Calculated properties

orthorhombic Al2Ga2N3Sb (space group Cmm2, no. 35) by DFT-PBEsol -> ΔEf -0.25 eV per atom
cubic ZnFe (space group Pm-3m, no. 221) by SCAN -> density of states within about 0.2 eV of the Fermi energy 0.526 states/eV per atom, average band velocity magnitude at EF 5.358 10⁵ m/s, spin polarization ratio near the Fermi energy -49.38 %, largest local spin magnetic moment μ_spin 2.822 μ_B
monoclinic ordered LaSn0.25Ge0.75 (space group Cm, no. 8) by LAK -> density of states within about 0.4 eV of the Fermi energy 0.684 states/eV per atom
orthorhombic Cs3BrCl2 (space group Cmcm, no. 63) by DFT-HSE06 (remark: doubtful: it includes the strain energy of another functional's geometry) -> enthalpy of mixing ΔH_mix from the P63/mmc end members CsCl and CsBr 3.438 meV/atom
tetragonal ordered K0.5Na0.5ZnBi (space group P4mm, no. 99) by DFT-r2SCAN -> average volume per atom 29.0 Å3/atom
Al5PSb4 (space group I-4) by DFT-HSE06 -> computed direct band gap 2.159 eV
orthorhombic SnHfPb2O6 (space group Imm2, no. 44) by mBJ (remark: doubtful) -> mh* (harmonic average over directions) 1.880 m_0
KNaSnF6 (space group P312), on the lattice of KNaTiF6 by DFT-HSE06 -> computed direct band gap 8.143 eV
monoclinic ordered K0.5Na2.5H2F (space group Cm, no. 8) by DFT-HSE06 (remark: doubtful: it includes the strain energy of another functional's geometry) -> ΔEf -1.06 eV per atom
TaNbP2 (space group Pmm2) by DFT-HSE06 -> ΔEf -1.15 eV per atom
MgZr2Sn (space group P4/mmm) by WC -> density of states within about 0.2 eV of the Fermi energy 0.800 states/eV per atom, average band velocity magnitude at EF 4.178 10⁵ m/s
orthorhombic GeN (space group Pnnm, no. 58) by DFT-r2SCAN (remark: doubtful: two programs disagree under PBEsol) -> ΔEf -0.04 eV per atom
orthorhombic AuPtAg10 (space group Fmmm, no. 69), (100) plane strained biaxially by +3% by HSEsol -> computed band-gap energy 0.00 eV
tetragonal CdSiN2 (space group I-42d, no. 122), (001) plane strained biaxially by +1.2% by DFT-r2SCAN -> computed direct band gap 2.672 eV
tetragonal MnPt (space group P4/mmm, no. 123) by SCAN -> density of states within about 0.4 eV of the Fermi energy 0.343 states/eV per atom, largest local spin magnetic moment μ_spin 4.021 μ_B [expt.: ordered moment = 4.3 μB (tetragonal, for Mn, 290 K)]
Cd2Be2SSe3 (space group Amm2) by r2SCAN+D3(BJ) (remark: doubtful: it includes the strain energy of another functional's geometry) -> ΔEf -0.79 eV per atom